{"compound": "Sb2O3", "space_group": "P-3m1", "method": "DFT (PBE)", "hole effective mass m_h* harmonically averaged over directions [m_0]": 0.869}
{"compound": "CuAlNF", "space_group": "P3m1, trigonal", "method": "DFT (r2SCAN)", "remark": "doubtful", "hole effective mass m_h* harmonically averaged over directions [m_0]": 3.606}
{"compound": "PbSiN2", "space_group": "P3m1", "system": "-0.5% biaxial strain in the (0001) plane", "method": "DFT (LDA)", "hole effective mass m_h* harmonically averaged over directions [m_0]": 0.427}
{"compound": "In4GaAl2P7", "space_group": "R3m, rhombohedral", "method": "DFT (PBEsol)", "hole effective mass m_h* harmonically averaged over directions [m_0]": 0.222}
{"compound": "Cs2AgSbCl6 double perovskite", "method": "DFT (LDA)", "hole effective mass m_h* harmonically averaged over directions [m_0]": 0.342}
{"compound": "ThSn2O6", "space_group": "P-31m, trigonal", "method": "DFT (PBEsol)", "remark": "doubtful", "hole effective mass m_h* harmonically averaged over directions [m_0]": 1.774}
{"compound": "ordered Ge0.25Si0.75O2", "space_group": "P3, trigonal", "system": "at 3 gigapascals", "method": "DFT (PBEsol)", "hole effective mass m_h* harmonically averaged over directions [m_0]": 1.869}
{"compound": "HfO2", "space_group": "P3121", "system": "+3% shear strain between [11-20] and [1-100]", "method": "DFT (PBEsol)", "remark": "doubtful", "hole effective mass m_h* harmonically averaged over directions [m_0]": 1.984}
{"compound": "ideal beta-cristobalite GeO2", "space_group": "Fd-3m, cubic", "method": "DFT (PBE)", "remark": "doubtful", "hole effective mass m_h* harmonically averaged over directions [m_0]": 1.855}
{"compound": "SnZrSe4", "space_group": "I-4, tetragonal", "system": "+3% equibiaxial strain in (001)", "method": "DFT (r2SCAN)", "hole effective mass m_h* harmonically averaged over directions [m_0]": 0.943, "elastic strain energy [meV/atom]": 1.196, "average of the two in-plane principal stresses (tension taken as positive) [GPa]": 0.203}
{"compound": "ordered Sn0.2Si0.8C", "space_group": "I-4m2, tetragonal", "system": "[100], [001] shear strain component = +1.8%", "method": "GFN1-xTB (tight binding)", "hole effective mass m_h* harmonically averaged over directions [m_0]": 0.800, "elastic strain energy [meV/atom]": 1.673, "shear stress component [GPa]": 2.556}
{"compound": "B2Al2N3P", "space_group": "Pm, monoclinic", "method": "MS2", "hole effective mass m_h* harmonically averaged over directions [m_0]": 0.419}
{"compound": "Ba2SrSn3O9", "space_group": "P4/mmm", "system": "on the lattice of Ba2SrTi3O9", "method": "DFT (r2SCAN)", "remark": "doubtful", "hole effective mass m_h* harmonically averaged over directions [m_0]": 1.319}
{"compound": "tetragonal ZnF2", "system": "uniaxial [100] strain of +1.6%", "method": "PBEsol+D3(BJ)", "remark": "doubtful", "hole effective mass m_h* harmonically averaged over directions [m_0]": 3.033}
{"compound": "Tl2ZnBr4", "space_group": "P21, monoclinic", "method": "DFT (PBE)", "hole effective mass m_h* harmonically averaged over directions [m_0]": 2.418}
{"compound": "Cs3LuBr6", "space_group": "Fm-3m, cubic", "system": "at 1.5 gigapascals", "method": "DFT (PBEsol)", "remark": "doubtful", "hole effective mass m_h* harmonically averaged over directions [m_0]": 2.269}
{"compound": "ordered ScGa0.5Al0.5O3", "space_group": "P-6m2, hexagonal", "system": "-1.2% equibiaxial strain in (0001)", "method": "DFT (PBEsol)", "hole effective mass m_h* harmonically averaged over directions [m_0]": 1.187, "elastic strain energy [meV/atom]": 3.586, "average of the two in-plane principal stresses (tension taken as positive) [GPa]": -4.278}
{"compound": "ordered Mg0.5Zn0.5Se", "space_group": "R3m, rhombohedral", "method": "PBE+D4", "hole effective mass m_h* harmonically averaged over directions [m_0]": 0.305, "G_H [GPa]": 19.02, "E_VRH [GPa]": 51.01, "single-crystal elastic constant C11 [GPa]": 84.27, "single-crystal elastic constant C12 [GPa]": 40.13}
{"compound": "Al2BN3", "space_group": "P3m1, trigonal", "system": "at 6 gigapascals", "method": "DFT (PBEsol)", "hole effective mass m_h* harmonically averaged over directions [m_0]": 0.859}
{"compound": "La2YAlO6", "space_group": "P3m1, trigonal", "method": "SCAN", "hole effective mass m_h* harmonically averaged over directions [m_0]": 3.664}
{"compound": "ordered W0.5Mo0.5O3", "space_group": "Cmm2, orthorhombic", "system": "uniaxial [001] strain of -3%", "method": "DFT (PBE)", "remark": "doubtful", "hole effective mass m_h* harmonically averaged over directions [m_0]": 1.777}
{"compound": "ordered AlAs0.75Sb0.25", "space_group": "Cm, monoclinic", "system": "+1% equibiaxial strain in (010)", "method": "DFT (PBE)", "hole effective mass m_h* harmonically averaged over directions [m_0]": 0.206, "elastic strain energy [meV/atom]": 1.985, "average of the two in-plane principal stresses (tension taken as positive) [GPa]": 1.286}
{"compound": "K2InBO4", "space_group": "F-43m, cubic", "method": "DFT (r2SCAN)", "remark": "doubtful", "hole effective mass m_h* harmonically averaged over directions [m_0]": 3.557}
{"compound": "ordered W0.5Mo0.5SSe", "space_group": "Pm, monoclinic", "method": "DFT (LDA)", "hole effective mass m_h* harmonically averaged over directions [m_0]": 0.779}